## Gd2Sn2O7 (space group Fd-3m)
r2SCAN results
G-modulus: 99 GPa
Young's modulus (Y): 251 GPa

## SiAs$_{4}$S$_{4}$ (space group I$\bar{4}$)
r2SCAN+rVV10 results
formation energy per atom: -0.2 eV/atom

## LiCuIn2Te4 (space group I-4)
r2SCAN results
calculated energy gap: 1.0 eV

## Cr$_{3}$Ni$_{2}$TlCsO$_{12}$ (space group P2$_{1}$3)
r2SCAN+U results
formation energy per atom: -1.7 eV/atom

## half-Heusler PbPtZr, temperature: 300
r2SCAN results
lattice thermal conductivity along the most conductive direction at 300 K (BTE, r2SCAN): 10.84 W/mK
mean κ$_{lat}$ at 300 K with no phonon–isotope scattering (r2SCAN phonon BTE): 10.97 W/mK
proportion of heat-carrying phonon scattering due to four-phonon interactions in an r2SCAN BTE calculation at 300 K: 4.3 %
thermal-conductivity-weighted median phonon mean free path at 300 K from r2SCAN BTE calculations: 95.3 nm
lattice thermal conductivity κ$_{a}$ at 300 K from r2SCAN BTE calculations: 10.84 W/mK
phonon thermal conductivity along b at 300 K from r²SCAN Boltzmann transport calculations: 10.84 W/mK

## Ga$_{2}$ZnGeN$_{4}$ (space group Pc)
r2SCAN results
G-modulus: 108 GPa
Young's modulus (Y): 274 GPa

## Zn3Se2S (space group Cc)
r2SCAN results
net magnetization: 0.0 μB/atom

## Bi$_{2}$Pb$_{2}$O$_{7}$ (space group Cc)
HSE06 results
calculated smallest direct gap: 1.71 eV

## Sm2Au9Al3 (space group C2/c)
r2SCAN results
bulk modulus: 118 GPa

## Nb$_{4}$CaNa$_{2}$O$_{8}$ (space group P2/c)
HSE06 results
volume: 12 A^3/atom

## BiLaO$_{2}$S(130) surface (space group Cmcm)
r2SCAN results
ionisation energy: 4.9 eV

## Ga$_{2}$NiCu$_{5}$S$_{8}$ (space group Imm2)
r2SCAN results
plasma frequency anisotropy ω$_{p}$,mid/ω$_{p}$,max along the principal axes: 0.90
planar-surface α$_{s}$: 57 %
T$_{vis}$ (daylight, 200 nm thick film): 3 %
LSPR quality factor −ε′/ε″ (λ = 555 nm): 0.00
reflectance (555 nm): 13 %
reflectance difference between polarizations at 555 nm: 3 points

## AlTl$_{5}$O$_{4}$ (space group P2$_{1}$/c)
r2SCAN results
formation energy per atom: -1.3 eV/atom

## spinel Mg$_{2}$SiO$_{4}$(310) surface
r2SCAN results
E$_{surf}$: 1.8 J/m^2

## Cu$_{2}$AgPSe$_{4}$(211) surface (space group I$\bar{4}$)
r2SCAN results
remark: may be polar
E$_{surf}$: 0.3 J/m^2

## PtKSi$_{2}$P(110) surface (space group I4mm)
PBEsol results
electron work function: 3.1 eV

## Ni$_{6}$LaCaCsP$_{6}$ (space group P4/nmm)
r2SCAN results
calculated density: 5.51 g/cm³
energy relative to the most stable decomposition products: 28 meV per atom
cohesive energy (E$_{coh}$): 4.51 eV/atom
density of states at the Fermi energy: 0.51 per eV per atom

## CsSbAs (space group C2/m)
DD-RSH-CAM with spin-orbit coupling results
calculated energy gap: 1.2 eV

## Pt$_{3}$LaSe$_{4}$ (space group Pm$\bar{3}$n)
r2SCAN, Reuss's bound at 300 K results
Reuss bulk modulus K$_{R}$ at 300 K (r2SCAN): 105.1 GPa

## Ti5ON4 (space group R-3m), spin-orbit: if heavy
r2SCAN results
ω$_{log}$ (r2SCAN, with any SOC correction): 23.3 meV
clean-limit London penetration depth (r2SCAN, with any spin-orbit correction): 49 nm
coherence length ξ of the defect-free superconductor from r2SCAN, with any correction for spin-orbit interaction: 11 nm
spread of the SC gap Δ(k) over the FS (r2SCAN, incl. any SOC correction): 37 %
λ⟨ω²⟩ (r2SCAN, with any SOC correction): 1382 meV²
clean-limit depairing current density: 373 MA/cm²

## Zr$_{6}$N$_{5}$ (space group C2/m)
r2SCAN results
calculated density: 7.08 g/cm³
energy relative to the most stable decomposition products: 6 meV per atom
cohesive energy (E$_{coh}$): 7.06 eV/atom
density of states at the Fermi energy: 0.41 per eV per atom

## W$_{7}$Te$_{6}$S$_{8}$ (space group P$\bar{6}$)
HSE06+D3 results
volume: 21 A^3/atom

## RuTe$_{2}$ (space group Pa$\bar{3}$), temperature: 600, bands: hse06, doping: 21
Boltzmann transport at a constant relaxation time (r2SCAN's bands fitted to HSE06's, with spin-orbit coupling) results
(S²σ)_max for hole doping (CRTA, τ = 10 fs, T = 600 K): 59.7 μW/(cm K²)
best-axis power factor S²σ at optimal hole doping at 600 K for a relaxation time of 10 fs: 59.7 μW/(cm K²)
p-type PF_best/PF_worst at 600 K and the optimal doping for the best axis: 1.0

## TaBO$_{4}$ (space group I4$_{1}$/amd), temperature: 300, grain: 1000
r2SCAN results
lattice thermal conductivity κ$_{L}$ in the c direction at 300 K from the phonon BTE with the r2SCAN functional: 52.05 W/mK